UPS [P4/nmm], As substituting for S, 1 in 8 by DFT (PBEsol) -> lattice constant a 3.734 Å, lattice constant c 7.737 Å, mean distance from the doped site to its 5 nearest neighbours 2.780 Å, change in volume per atom 0.883 %
silver aluminium sulfide [P3m1, #156], Co on the Ag site, 1 out of 9 by DFT (r2SCAN) -> lattice constant a 3.513 Å, lattice constant c 6.796 Å, mean distance from the doped site to its 4 nearest neighbours 2.462 Å, change in volume per atom -1.042 %
Ba2IrCu [R3m], Pt substituting for Cu, 1 in 7 by DFT (r2SCAN) -> lattice constant a 4.394 Å, lattice constant c 25.59 Å, mean distance from the doped site to its 3 nearest neighbours 2.586 Å, change in volume per atom 0.903 %
Mg$_{7}$Zn [P$\bar{6}$m2, #187] by DFT (r2SCAN) -> lattice constant a 6.238 Å, lattice constant c 5.031 Å